DFT results

DFT (r2SCAN) run on LaNb3O9 [C2] finished: density of states effective mass for electrons = 1.7 m_0, effective density of states for electrons at T = 300 K = 5.4e+19 per cm³, spacing of the two lowest CBs = 0.07 eV, effective mass of holes = 2.6 m_0, density-of-states mass md* for holes = 6.8 m_0, valence-band effective DOS at 300 K = 4.5e+20 per cm³
r2SCAN+rVV10 run on CrF6 [R-3] finished: density of states effective mass for electrons = 9.0 m_0, effective density of states for electrons at T = 300 K = 6.8e+20 per cm³, spacing of the two lowest CBs = 0.06 eV, effective mass of holes = 12 m_0, density-of-states mass md* for holes = 29 m_0, valence-band effective DOS at 300 K = 3.9e+21 per cm³
DFT (r2SCAN) run on AgAlCr4S8 [F-43m] finished: density of states effective mass for electrons = 1.1 m_0, effective density of states for electrons at T = 300 K = 2.8e+19 per cm³, gap to the next-higher conduction band in the same spin channel = 0.00 eV, effective mass of holes = 3.1 m_0, density-of-states mass md* for holes = 6.9 m_0, valence-band effective DOS at 300 K = 4.6e+20 per cm³
r2SCAN+rVV10 run on LiTaCl6 [P-31m] finished: density of states effective mass for electrons = 6.8 m_0, effective density of states for electrons at T = 300 K = 4.4e+20 per cm³, spacing of the two lowest CBs = 0.13 eV, effective mass of holes = 2.8 m_0, density-of-states mass md* for holes = 4.3 m_0, valence-band effective DOS at 300 K = 2.2e+20 per cm³
DFT (r2SCAN) run on CsH2BrF8 [C2/m] finished: density of states effective mass for electrons = 13 m_0, effective density of states for electrons at T = 300 K = 1.1e+21 per cm³, spacing of the two lowest CBs = 0.26 eV, effective mass of holes = 9.4 m_0, density-of-states mass md* for holes = 16 m_0, valence-band effective DOS at 300 K = 1.6e+21 per cm³
r2SCAN+rVV10 run on K3Ag2CeBr9 [P-3m1] finished: density of states effective mass for electrons = 28 m_0, effective density of states for electrons at T = 300 K = 3.7e+21 per cm³, spacing of the two lowest CBs = 0.21 eV, effective mass of holes = 2.9 m_0, density-of-states mass md* for holes = 5.5 m_0, valence-band effective DOS at 300 K = 3.3e+20 per cm³
r2SCAN+rVV10 run on Cs3Pd2Br7 [I4/mmm] finished: density of states effective mass for electrons = 1.8 m_0, effective density of states for electrons at T = 300 K = 6.2e+19 per cm³, gap to the next-higher conduction band in the same spin channel = 1.01 eV, effective mass of holes = 0.25 m_0, density-of-states mass md* for holes = 1.7 m_0, valence-band effective DOS at 300 K = 5.4e+19 per cm³
r2SCAN+rVV10 run on CaIn2Se4 [I422] finished: density of states effective mass for electrons = 0.84 m_0, effective density of states for electrons at T = 300 K = 1.9e+19 per cm³, spacing of the two lowest CBs = 1.35 eV, effective mass of holes = 0.74 m_0, density-of-states mass md* for holes = 2.1 m_0, valence-band effective DOS at 300 K = 7.6e+19 per cm³
r2SCAN+rVV10 run on Rb2YBiTe4 [P2/m] finished: density of states effective mass for electrons = 0.53 m_0, effective density of states for electrons at T = 300 K = 9.8e+18 per cm³, spacing of the two lowest CBs = 0.41 eV, effective mass of holes = 1.0 m_0, density-of-states mass md* for holes = 2.2 m_0, valence-band effective DOS at 300 K = 8.1e+19 per cm³
r2SCAN+rVV10 run on C9H13NO3 [P-1] finished: density of states effective mass for electrons = 5.6 m_0, effective density of states for electrons at T = 300 K = 3.3e+20 per cm³, spacing of the two lowest CBs = 0.28 eV, effective mass of holes = 4.3 m_0, density-of-states mass md* for holes = 4.0 m_0, valence-band effective DOS at 300 K = 2e+20 per cm³
DFT (r2SCAN) run on Na2PtIr2S6 [C2/m] finished: density of states effective mass for electrons = 2.2 m_0, effective density of states for electrons at T = 300 K = 8.3e+19 per cm³, spacing of the two lowest CBs = 0.31 eV, effective mass of holes = 1.3 m_0, density-of-states mass md* for holes = 5.0 m_0, valence-band effective DOS at 300 K = 2.8e+20 per cm³
DFT (r2SCAN) run on LiLaO2 [P21/c] finished: density of states effective mass for electrons = 2.5 m_0, effective density of states for electrons at T = 300 K = 9.9e+19 per cm³, spacing of the two lowest CBs = 0.13 eV, effective mass of holes = 2.3 m_0, density-of-states mass md* for holes = 3.6 m_0, valence-band effective DOS at 300 K = 1.7e+20 per cm³
DFT (r2SCAN) run on Ca2LaTaO6 [Pc] finished: density of states effective mass for electrons = 1.7 m_0, effective density of states for electrons at T = 300 K = 5.4e+19 per cm³, spacing of the two lowest CBs = 0.16 eV, effective mass of holes = 4.8 m_0, density-of-states mass md* for holes = 5.9 m_0, valence-band effective DOS at 300 K = 3.6e+20 per cm³
r2SCAN+U+rVV10 run on Ti6CBr12 [P-1] finished: density of states effective mass for electrons = 17 m_0, effective density of states for electrons at T = 300 K = 1.8e+21 per cm³, gap to the next-higher conduction band in the same spin channel = 0.05 eV, effective mass of holes = 29 m_0, density-of-states mass md* for holes = 14 m_0, valence-band effective DOS at 300 K = 1.3e+21 per cm³
r2SCAN+rVV10 run on Rb2HfBr4F2 [C2/m] finished: density of states effective mass for electrons = 4.2 m_0, effective density of states for electrons at T = 300 K = 2.1e+20 per cm³, spacing of the two lowest CBs = 1.12 eV, effective mass of holes = 1.7 m_0, density-of-states mass md* for holes = 1.9 m_0, valence-band effective DOS at 300 K = 6.8e+19 per cm³
r2SCAN+rVV10 run on K6SI2Cl2 [C2/m] finished: density of states effective mass for electrons = 0.52 m_0, effective density of states for electrons at T = 300 K = 9.5e+18 per cm³, spacing of the two lowest CBs = 1.78 eV, effective mass of holes = 46 m_0, density-of-states mass md* for holes = 17 m_0, valence-band effective DOS at 300 K = 1.7e+21 per cm³